With DFT-r2SCAN, we obtain for Li$_{2}$Cr$_{2}$TiS$_{6}$ (lithium chromium titanium sulfide) (C2/m) a hole effective mass along [010] of 0.57 m_e, a hole effective mass along the a axis of 1.0 m_e and a m$_{h}$* (⊥ ab plane) of 6.4 m_e.
With r2SCAN+U+rVV10, we obtain for KCdMnCl$_{6}$ (potassium cadmium manganese chloride) (C2/c) an effective hole mass along a direction 12° from the a axis of 3.4 m_e, a m$_{h}$* (12° from c*) of 18 m_e and a hole effective mass along [010] of 25 m_e.
With DFT-r2SCAN, we obtain for YInTeO$_{6}$ (P$\bar{3}$1c) a hole eff. mass (ab plane) of 9.9 m_e and a m$_{h}$* (∥ c) of 5.3 m_e.
With DFT-r2SCAN, we obtain for Ba$_{3}$CeAl$_{2}$O$_{8}$ (barium cerium aluminum oxide) (P$\bar{3}$m1) a hole eff. mass (ab plane) of 7.8 m_e and a m$_{h}$* (∥ c) of 5.4 m_e.
Calculations on CaCdO2 (P4/mmm) with DFT-r2SCAN yield a hole eff. mass (ab plane) of 1.7 m_e and a m$_{h}$* (∥ c) of 0.46 m_e.
With r2SCAN+rVV10, we obtain for InGeSe$_{3}$ (P$\bar{3}$1m) a hole eff. mass (ab plane) of 1.9 m_e and a m$_{h}$* (∥ c) of 0.42 m_e.
Calculations on C$_{7}$H$_{9}$BrClNO$_{4}$ (P$\bar{1}$) with r2SCAN+rVV10 yield an effective hole mass along a direction 6° from the a axis of 2.1 m_e and a hole mass m$_{h}$ at 7° off the b-axis of 7.7 m_e.
Calculations on ordered Ba$_{0.5}$Sr$_{0.5}$Fe$_{2}$O$_{4}$ (Imm2) with r2SCAN+U yield a hole effective mass along the a axis of 2.3 m_e, a hole effective mass along [010] of 3.6 m_e and a m$_{h}$* (∥ c) of 12 m_e.
With DFT-r2SCAN, we obtain for BiZn2VO6 (P-1) a hole effective mass at 35° from the normal to the bc plane of 3.0 m_e, a hole eff. mass (28° from c) of 4.9 m_e and a hole effective mass at 36° from the normal to the ac plane of 6.1 m_e.
With DFT-r2SCAN, we obtain for LaInWO$_{6}$ (lanthanum indium tungsten oxide) (P$\bar{3}$1c) a hole eff. mass (ab plane) of 6.1 m_e and a m$_{h}$* (∥ c) of 3.8 m_e.
With DFT-r2SCAN, we obtain for CaLa$_{2}$H$_{8}$ (calcium lanthanum hydride) (Immm) a hole effective mass along the a axis of 0.26 m_e, a hole effective mass along [010] of 0.78 m_e and a m$_{h}$* (∥ c) of 0.89 m_e.
Calculations on AgCl$_{4}$F (C2/c) with r2SCAN+rVV10 yield a hole effective mass m$_{h}$* at 10° to the [10$\bar{1}$] axis of 1.7 m_e, a m$_{h}$* (23° from c*) of 5.2 m_e and a hole effective mass along [010] of 5.7 m_e.
With DFT-r2SCAN, we obtain for Ba(H$_{2}$PO$_{4}$)$_{2}$ (Pccn) a hole effective mass along [010] of 3.9 m_e, a hole effective mass along the a axis of 4.9 m_e and a m$_{h}$* (∥ c) of 28 m_e.
With DFT-r2SCAN, we obtain for LaBi3O4Cl4 (Amm2) a hole effective mass along [010] of 1.2 m_e, a hole effective mass along the a axis of 1.3 m_e and a m$_{h}$* (∥ c) of 24 m_e.
Calculations on NaMg$_{2}$CoH$_{8}$ (sodium magnesium cobalt hydride) (P$\bar{3}$m1) with DFT-r2SCAN yield a hole eff. mass (ab plane) of 3.0 m_e and a m$_{h}$* (∥ c) of 1.0 m_e.
With DFT-r2SCAN, we obtain for Ba3Ga2Ge4O14 (P321) a hole eff. mass (ab plane) of 6.4 m_e and a m$_{h}$* (∥ c) of 8.6 m_e.
Calculations on AgTi$_{2}$(AsO$_{4}$)$_{3}$ (R$\bar{3}$c) with DFT-r2SCAN yield a hole eff. mass (ab plane) of 12 m_e and a m$_{h}$* (∥ c) of 2.9 m_e.
Calculations on HoZnAsO (P4/nmm) with DFT-r2SCAN yield a hole eff. mass (ab plane) of 0.28 m_e and a m$_{h}$* (∥ c) of 1.8 m_e.
Calculations on C$_{24}$H$_{20}$Br$_{2}$N$_{2}$O$_{4}$ (P$\bar{1}$) with r2SCAN+rVV10 yield an effective hole mass along a direction 8° from the a axis of 5.9 m_e, a hole effective mass m$_{h}$* at 28° to the [111] axis of 20 m_e and a hole effective mass m$_{h}$* at 6° to the [01$\bar{1}$] axis of 29 m_e.
With DFT-r2SCAN, we obtain for GdY3O6 (C2) a m$_{h}$* normal to the bc plane of 4.5 m_e, a hole effective mass along [010] of 5.8 m_e and a m$_{h}$* (∥ c) of 9.6 m_e.
Calculations on LiScGeO$_{4}$ (Pnma) with DFT-r2SCAN yield a hole effective mass along [010] of 1.1 m_e, a m$_{h}$* (∥ c) of 8.2 m_e and a hole effective mass along the a axis of 11 m_e.
Calculations on CsSrScF$_{6}$ (cesium strontium scandium fluoride) (Imma) with DFT-r2SCAN yield a hole effective mass along [010] of 2.5 m_e.
With DFT-r2SCAN, we obtain for Yb$_{2}$TeO$_{6}$ (P321) a hole eff. mass (ab plane) of 42 m_e and a m$_{h}$* (∥ c) of 16 m_e.
Calculations on ordered Rb$_{0.5}$Na$_{0.5}$TlBr$_{2}$ (P2/m) with r2SCAN+rVV10 yield a m$_{h}$* (7° from c*) of 0.80 m_e, an effective hole mass along a direction 7° from the a axis of 2.1 m_e and a hole effective mass along [010] of 2.2 m_e.